Simulation summary

At the r²SCAN level, F on As's site in zinc-blende GaAs [F-43m] (charge +2, F relaxed off the site) shows an on-site IFC of F (softest axis) of 1.8 eV/Å², an intermediate principal value of the onsite force-constant tensor Φ<sub>ii</sub> of the fluorine atom of 3.0 eV/Å² and a maximum principal value of the onsite force-constant tensor Φ<sub>ii</sub> of the fluorine atom of 4.6 eV/Å².
According to r2SCAN+rVV10//rev-vdW-DF2, the reaction MoBr* → Mo* + Br* on Si-terminated tetragonal MoSi2(112) precovered with 7.3 Si per nm² (1.24 nm² cell) (remark: this method puts whole depositions too far uphill; the surface itself rearranges; the layer rearranges into a lower form than its reference; the search may have missed a lower arrangement of the layer) has a reaction energy at infinite separation of the adsorbed species of -0.10 eV.
At the ωB97M-V//ωB97X-D3(BJ) level, the breakup of the free negative ion Ni(O)H⁻ into NiH⁻ and O fragments (remark: not checked against measurements; a ground state's spin is unsure) shows an E<sub>diss</sub> at 0 K of 5.18 eV.
According to ωB97M(2)//PBE0-D3(BJ), the gas-phase reaction InMe2(NEtMe) → InMe2(NHMe) + C2H4 (remark: not checked against measurements) has a ΔH‡ (298 K), one step of 265.4 kJ mol⁻¹.
According to r2SCAN ΔSCF, the H–Mg complex (H<sub>i</sub>–Mg<sub>Al</sub>) in sapphire (aluminum oxide) (charge 0, atom: O with 1 H at 1.00 Å, 3 Al at 1.90 to 2.16 Å and 1 Mg at 2.22 Å, 1.0 Å from the defect) (remark: such values missed their lab check) has a binding-energy shift of the O 1s photoemission peak from its position in the defect-free material of 2.01 eV, an initial-state O 1s binding-energy shift with respect to the pristine crystal of 1.80 eV and a screening contribution to the O 1s binding-energy shift with respect to the pristine crystal of 0.21 eV.
At the GGA-PBEsol level, perovskite (SrTiO<sub>3</sub>)_8 containing 4 substitutional Sn at Ti positions (one quasi-random cell, stress-free, space group Cc, pseudocubic axes a ≤ b ≤ c, single domain at 0 K and fixed strain) (remark: the same calculation in r2SCAN+rVV10 missed its lab check; the cell is polar, so this may be a frozen ferroelectric's response; its symmetry isn't settled; omits the quantum motion that keeps real SrTiO3 non-polar) shows a smallest eigenvalue of the static dielectric tensor of 33.0, a middle eigenvalue of the static dielectric tensor of 41.4 and a static dielectric constant ε<sub>s</sub> (largest principal component) of 71.6.
At the HSE06 on r2SCAN geometries level, an O atom (bonded to 3 In and 1 Zn; 3.28 Å from the defect) at interstitial H (charge +1; as a hydroxyl; nearest metals In at 2.5 Å, Zn at 2.6 Å, In at 2.8 Å, In at 2.8 Å and Zn at 2.8 Å) in amorphous InGaZnO_x (In/Ga/Zn molar ratio 3/1/1) (remark: such values missed their lab check; a learned potential made the glass; includes a lasting rearrangement of the glass) shows a ¹⁷O NMR quadrupolar coupling parameter C_Q of 1.97 MHz.
At the transition-state theory on ωB97M-V//r2SCAN+rVV10 level, MoO2Br2 adsorbed on a full inhibitor layer of (dimethylamino)trimethylsilane (bound by SiMe3(NMe2) + H* → SiC3H9* + C2H7N; 2.8 per nm²) on amorphous SiO<sub>2</sub> with 4.1 OH per 100 Å² of surface (1.45 nm² cell, gas at 10 Pa) (remark: not checked against measurements; one patch of a glass that a learned potential made; the slab has a lower form; with estimated vibrations) shows a log10 of the fractional coverage of physisorbed or chemisorbed intact molecules in equilibrium with the gas at 400 °C, not counting reactions of -10.2.
According to r²SCAN, an O atom (bonded to 1 In, 1 Ga and 1 Zn; to 1 In, 1 Ga and 2 Zn without the defect; 2.49 Å from the defect) at an O vacancy (charge +2; the missing O was bonded to 2 In and 1 Ga; nearest metals In at 2.4 Å, In at 2.5 Å, Ga at 2.9 Å, Ga at 3.0 Å and Zn at 3.1 Å) in amorphous InGaZnO<sub>4</sub> with a low mass density of 5.53 g cm⁻³ (remark: not checked against measurements; a learned potential made the glass; without the cell's charged background, about 0.2 eV higher per unit of positive charge; with the core hole its sign may differ) has a ΔE<sub>B</sub>(O 1s, initial state) with respect to the pristine-film O average of 0.18 eV and an O 1s binding energy shift in the initial-state approximation, relative to the same atom without the defect of 0.00 eV.
At the r2SCAN+rVV10//rev-vdW-DF2 level, the dissociation of adsorbed SiF<sub>3</sub>CH<sub>3</sub> into adsorbed CH<sub>3</sub> and SiF<sub>3</sub> on the Si-terminated (112) surface of tetragonal WSi<sub>2</sub> (remark: not checked against measurements) shows a reaction energy at infinite separation of the adsorbed species of -1.05 eV.
According to RPBE//r2SCAN+rVV10, the reaction LaCl3(PMe3)2* + 3 H* (on O) → La vacancy holding 3 H + LaCl3(PMe3)2(g) at a top La atom (originally bonded to 6 O) on clean h-La<sub>2</sub>O<sub>3</sub>(0001) (1.20 nm² cell) (remark: not checked against measurements; a state may be metastable; the last uptake includes an O atom's return to its site) has an E<sub>des</sub> of the etch product of 0.50 eV.
At the HSE level, w-AlN:Y with Y at 50% of cation sites (stress-free, one quasi-random Al24Y24N48 cell) (remark: the same calculation in r2SCAN+rVV10 missed its lab check) shows a kt² of 22.1 %.
At the ωB97X-D3(BJ) level, gaseous Te(CF3)Cl⁻ (doublet, anion of: chloro(trifluoromethyl)tellurium) shows a vibrational zero-point energy of 0.369 eV, a lowest harmonic vibrational wavenumber of 21 cm-1 and a highest vibrational frequency in the harmonic approximation of 1120 cm-1.
At the rev-vdW-DF2 level, BH adsorbed on Co(0001) (0.85 nm² cell) shows a Φ at 11.8 adsorbates per nm² of 5.55 eV, an average Bader charge per adsorbate at a coverage of 11.8 nm⁻² of 0.00 e, a Φ at 14.1 adsorbates per nm² of 5.70 eV, an average Bader charge per adsorbate at a coverage of 14.1 nm⁻² of 0.00 e, a Φ at 18.8 adsorbates per nm² of 5.50 eV and an average Bader charge per adsorbate at a coverage of 18.8 nm⁻² of 0.11 e.
At the RPBE//rev-vdW-DF2 level, the reaction Rh(cod)(Cp)* → Rh(cod)* + (Cp)* on Rh(111) precovered with 10.2 H per nm² (1.57 nm² cell, cod: 1,5-cyclooctadiene) (remark: the saddle is mainly another motion than the bond's breaking; the reactant is unbound in this method, so this means little) shows a transition-state energy relative to the adsorbed reactant of 0.79 eV.
According to transition-state theory on r2SCAN+rVV10, the reaction Hf(NEtMe)4 → Hf(NEtMe)3* + NEtMe* (Hf(NEtMe)4 = tetrakis(ethylmethylamido)hafnium) at a full inhibitor layer of bis(dimethylamino)dimethylsilane (bound by SiMe2(NMe2)2 → SiC4H12N* + C2H6N*; 1.3 per nm²) on bare W(110) (1.48 nm² cell, gas at 10 Pa) (remark: not checked against measurements; an unconfirmed saddle; the inhibitors move aside, over an unknown barrier; the product can fall back, so it assumes a further step that takes 1 s; the top may be a constrained point on the way into the layer; with estimated vibrations) has a log10 of the net turnover frequency in s⁻¹ at 150 °C, neglecting competing reactions of -32.6, a log10 of the net turnover frequency in s⁻¹ at 250 °C, neglecting competing reactions of -30.3 and a log10 of the net turnover frequency in s⁻¹ at 350 °C, neglecting competing reactions of -28.7.
At the r2SCAN+rVV10 level, polar orthorhombic (Pca21) HfO<sub>2</sub> with Ce on 6.25% of the cation sites ((001) film at -3% biaxial strain, one quasi-random Hf30Ce2O64 cell, single domain, axis 1 the long one and 3 along the polarization as counted from fluorite) shows a clamped-ion elastic constant C33 of 473 GPa.
According to rev-vdW-DF2, SiHCH3 adsorbed on Si-terminated PtSi(011) (axes b < a < c) has a d<sub>min</sub>(Si_ads-Si_surf) of 2.31 Å, a minimum bond length from adsorbed-species silicon to surface platinum of 2.48 Å, a C-H bond length of the adsorbed species of 1.10 Å, a C-Si bond length of the adsorbed species of 1.87 Å and a Si-H bond length of the adsorbed species of 1.50 Å.
At the transition-state theory on rev-vdW-DF2//r2SCAN+rVV10 level, the reaction Ru(chd)(CO)3 → Ru(chd)(CO)2* + CO* (Ru(chd)(CO)3 = tricarbonyl(1,3-cyclohexadiene)ruthenium) at a full inhibitor layer of acetylacetone (enol) (bound by Hacac → C5H7O2* + ½ H2; 3.4 per nm²) on clean (100) surface of TiN (1.78 nm² cell, gas at 10 Pa) (remark: not checked against measurements; from a constrained structure, not a true saddle; its electronic state is in doubt; the final products' energy is unknown; with estimated vibrations) shows a log10 of the net turnover frequency in s⁻¹ at 150 °C, neglecting competing reactions of -39.5, a log10 of the net turnover frequency in s⁻¹ at 250 °C, neglecting competing reactions of -32.5 and a log10 of the net turnover frequency in s⁻¹ at 350 °C, neglecting competing reactions of -27.7.
At the HSE level, interstitial Ta in diamond cubic Si [Fd-3m] (charge 0, spin 1/2, about C3v symmetry, nucleus: Ta with 10 Si at 2.45 to 2.81 Å, part of the defect and with the most spin) (remark: sensitive to the k-mesh) shows a net spin within the atom's Voronoi cell of 0.357 electrons, a local s-channel spin population (PAW-sphere projection) of 0.054 electrons and a d contribution to the site's PAW-sphere spin magnetisation of 0.292 electrons.
According to PBEsol on r2SCAN+rVV10 geometries, a free-standing (010) film of 6 cation layers cut from monoclinic (P21/c) ZrO2 (with 1 × (O replaced by 2 F) on each face per 27 Å² cell) (remark: not checked against measurements) has a γ<sub>surf</sub> (mean of both faces, relative to the crystal and free HF and H2O at 0 K) of 0.20 J/m2, an energy with respect to the bulk monoclinic (P21/c) phase and isolated HF and H<sub>2</sub>O molecules at 0 K of 54.7 meV per cation, a reaction energy ΔE<sub>r</sub> of the pristine film with HF, releasing H<sub>2</sub>O, per O replaced by 2 F (negative if favourable) of -1.898 eV and an absolute vacuum-level difference between the two surfaces of 0.00 eV.
At the r2SCAN+rVV10//rev-vdW-DF2 level, the dissociation of adsorbed AlH<sub>2</sub>I into adsorbed AlH<sub>2</sub> and I on the Al/Rh-terminated RhAl(110) surface (remark: the same calculation in rev-vdW-DF2 missed its lab check; a bond is so stretched that an adsorbate may be little more than its pieces; the barrier may be far too high, as the path may not begin at the reactant's lowest pose; the saddle is mainly another motion than the bond's breaking) shows a transition-state energy relative to the adsorbed reactant of 0.76 eV.
At the PBEsol on HSE06 geometries level, an As atom occupying a Ga lattice site (As<sub>Ga</sub>) in gallium(III) nitride (GaN) (charge +1, spin 1/2, about C3v symmetry, nucleus: Ga with 4 N at 1.95 Å, 3.03 Å from the atom with the most spin) (remark: this charge is never the stable one; the isotropic part lacks core polarization) shows a gallium-69 contact hyperfine constant of -7.61 MHz and an anisotropic part (A∥ − a<sub>iso</sub>)/2 of the ⁶⁹Ga hyperfine interaction of 0.62 MHz.
At the r2SCAN on r2SCAN+rVV10 geometries level, a surface O atom (bonded to 3 Hf, and to Hf of the adsorbate; 1.2 Å below the adsorbate-free surface's top heavy atom) beside the adsorbed product of the step O-H* + Hf(OtBu)4 → O-Hf(OtBu)3* + tBuOH on OH-terminated m-HfO<sub>2</sub>(-111) (terminal OH: 2.3 nm⁻², bridging OH: 2.3 nm⁻²) (coverage 0.76 per nm²) (remark: the product may have lower forms) shows a Bader charge on O in the ground state of -1.36 e and a Bader charge on O in the core-hole state, including the charge of the hole of -0.83 e.